DFT results

According to r²SCAN, ClLaN2Th (space group P3m1, trigonal) (temperature: 300) has a relative weight of four-phonon processes in the scattering of heat-conducting phonons at 300 K (r2SCAN Boltzmann transport) of 8 % and a thermal-conductivity-weighted median phonon mean free path at 300 K from r2SCAN BTE calculations of 31.6 nm.
According to r2SCAN+D4, Cl2GeLa2 (space group R-3m, rhombohedral) (temperature: 300) has a relative weight of four-phonon processes in the scattering of heat-conducting phonons at 300 K (r2SCAN Boltzmann transport) of 8 % and a thermal-conductivity-weighted median phonon mean free path at 300 K from r2SCAN BTE calculations of 35.2 nm.
According to r²SCAN, Ba8Zr3O14 (space group P2/c) (temperature: 300) has a relative weight of four-phonon processes in the scattering of heat-conducting phonons at 300 K (r2SCAN Boltzmann transport) of 15 % and a thermal-conductivity-weighted median phonon mean free path at 300 K from r2SCAN BTE calculations of 4.1 nm.
At the r²SCAN level, rocksalt NY (temperature: 300) shows a relative weight of four-phonon processes in the scattering of heat-conducting phonons at 300 K (r2SCAN Boltzmann transport) of 8 % and a thermal-conductivity-weighted median phonon mean free path at 300 K from r2SCAN BTE calculations of 36.7 nm.
According to r²SCAN, Cl2CsGaO (space group Pbcm, orthorhombic) (temperature: 300) has a relative weight of four-phonon processes in the scattering of heat-conducting phonons at 300 K (r2SCAN Boltzmann transport) of 18 % and a thermal-conductivity-weighted median phonon mean free path at 300 K from r2SCAN BTE calculations of 5.2 nm.
According to r²SCAN, Cu2KS4V (space group Ama2, orthorhombic) (temperature: 300) has a relative weight of four-phonon processes in the scattering of heat-conducting phonons at 300 K (r2SCAN Boltzmann transport) of 37 % and a thermal-conductivity-weighted median phonon mean free path at 300 K from r2SCAN BTE calculations of 4.1 nm.
According to r2SCAN+rVV10, Tl3LaCu2S4 (space group C2/m) (temperature: 300) has a relative weight of four-phonon processes in the scattering of heat-conducting phonons at 300 K (r2SCAN Boltzmann transport) of 24 % and a thermal-conductivity-weighted median phonon mean free path at 300 K from r2SCAN BTE calculations of 2.5 nm.
According to r²SCAN, P2RaSn2 (space group P42mc, tetragonal) (temperature: 300) has a relative weight of four-phonon processes in the scattering of heat-conducting phonons at 300 K (r2SCAN Boltzmann transport) of 20 % and a thermal-conductivity-weighted median phonon mean free path at 300 K from r2SCAN BTE calculations of 7.6 nm.
At the r²SCAN level, RbNa2CuO2 (space group Pnnm) (temperature: 300) shows a relative weight of four-phonon processes in the scattering of heat-conducting phonons at 300 K (r2SCAN Boltzmann transport) of 16 % and a thermal-conductivity-weighted median phonon mean free path at 300 K from r2SCAN BTE calculations of 4.0 nm.
At the r²SCAN level, layered LiO2Rh (temperature: 300, grain: 20) shows a relative weight of four-phonon processes in the scattering of heat-conducting phonons at 300 K (r2SCAN Boltzmann transport) of 31 % and a thermal-conductivity-weighted median phonon mean free path at 300 K from r2SCAN BTE calculations of 7.8 nm.
At the r²SCAN level, Mg3TiN3F (space group R3m) (temperature: 300) shows a relative weight of four-phonon processes in the scattering of heat-conducting phonons at 300 K (r2SCAN Boltzmann transport) of 7 % and a thermal-conductivity-weighted median phonon mean free path at 300 K from r2SCAN BTE calculations of 31.9 nm.
According to r²SCAN, delafossite CuRhO2 (space group R-3m) (temperature: 300) has a relative weight of four-phonon processes in the scattering of heat-conducting phonons at 300 K (r2SCAN Boltzmann transport) of 19 %, a thermal-conductivity-weighted median phonon mean free path at 300 K from r2SCAN BTE calculations of 114.5 nm and a lattice thermal conductivity enhancement on isotopic purification at 300 K (r2SCAN) of 3.3 %.
According to r²SCAN, FMg3N3Zr (space group Pm-3m, cubic) (temperature: 300) has a relative weight of four-phonon processes in the scattering of heat-conducting phonons at 300 K (r2SCAN Boltzmann transport) of 9 % and a thermal-conductivity-weighted median phonon mean free path at 300 K from r2SCAN BTE calculations of 67.2 nm.
At the r²SCAN level, half-Heusler FeSbTa (space group F-43m, cubic) (temperature: 300) shows a relative weight of four-phonon processes in the scattering of heat-conducting phonons at 300 K (r2SCAN Boltzmann transport) of 3 % and a thermal-conductivity-weighted median phonon mean free path at 300 K from r2SCAN BTE calculations of 64.8 nm.
According to r²SCAN, LuYSc2O6 (space group Pmc21) (temperature: 300) has a relative weight of four-phonon processes in the scattering of heat-conducting phonons at 300 K (r2SCAN Boltzmann transport) of 17 % and a thermal-conductivity-weighted median phonon mean free path at 300 K from r2SCAN BTE calculations of 10.0 nm.
According to r²SCAN, PtSiZr (space group F-43m, cubic) (temperature: 300) has a relative weight of four-phonon processes in the scattering of heat-conducting phonons at 300 K (r2SCAN Boltzmann transport) of 4 %, a thermal-conductivity-weighted median phonon mean free path at 300 K from r2SCAN BTE calculations of 91.6 nm and a lattice thermal conductivity enhancement on isotopic purification at 300 K (r2SCAN) of 2.3 %.
According to r²SCAN, C3CoN3Sr3 (space group P63/m, hexagonal) (temperature: 300) has a relative weight of four-phonon processes in the scattering of heat-conducting phonons at 300 K (r2SCAN Boltzmann transport) of 30 % and a thermal-conductivity-weighted median phonon mean free path at 300 K from r2SCAN BTE calculations of 24.2 nm.
According to r²SCAN, CaCl3Li (space group C2/c, monoclinic) (temperature: 300) has a relative weight of four-phonon processes in the scattering of heat-conducting phonons at 300 K (r2SCAN Boltzmann transport) of 17 % and a thermal-conductivity-weighted median phonon mean free path at 300 K from r2SCAN BTE calculations of 18.1 nm.
According to r²SCAN, KNaS4Ta2 (space group P-3m1, trigonal) (temperature: 300) has a relative weight of four-phonon processes in the scattering of heat-conducting phonons at 300 K (r2SCAN Boltzmann transport) of 9 % and a thermal-conductivity-weighted median phonon mean free path at 300 K from r2SCAN BTE calculations of 66.0 nm.
At the r²SCAN level, stannite CuGaS4Zn2 (temperature: 300) shows a relative weight of four-phonon processes in the scattering of heat-conducting phonons at 300 K (r2SCAN Boltzmann transport) of 15 % and a thermal-conductivity-weighted median phonon mean free path at 300 K from r2SCAN BTE calculations of 307.3 nm.
At the r2SCAN+rVV10 level, As2SrZn2 (space group P-3m1, trigonal) (temperature: 300, grain: 50) shows a relative weight of four-phonon processes in the scattering of heat-conducting phonons at 300 K (r2SCAN Boltzmann transport) of 7 %, a thermal-conductivity-weighted median phonon mean free path at 300 K from r2SCAN BTE calculations of 49.7 nm and a phonon thermal conductivity at 50 nm grain size normalized to the bulk value (r2SCAN with dispersion, 300 K) of 53 %.
At the r²SCAN level, CdS4Sc2 (space group Fd-3m, cubic) (temperature: 300, grain: 50) shows a relative weight of four-phonon processes in the scattering of heat-conducting phonons at 300 K (r2SCAN Boltzmann transport) of 7 %, a thermal-conductivity-weighted median phonon mean free path at 300 K from r2SCAN BTE calculations of 112.0 nm and a r2SCAN lattice thermal conductivity for 50 nm grains normalized to the bulk value at 300 K of 43 %.
According to r²SCAN, GeLi2N4W (space group Pmn21, orthorhombic) (temperature: 300) has a relative weight of four-phonon processes in the scattering of heat-conducting phonons at 300 K (r2SCAN Boltzmann transport) of 3 % and a thermal-conductivity-weighted median phonon mean free path at 300 K from r2SCAN BTE calculations of 95.4 nm.
According to r²SCAN, Na3O4V (space group P-43m, cubic) (temperature: 300) has a relative weight of four-phonon processes in the scattering of heat-conducting phonons at 300 K (r2SCAN Boltzmann transport) of 11 % and a thermal-conductivity-weighted median phonon mean free path at 300 K from r2SCAN BTE calculations of 19.0 nm.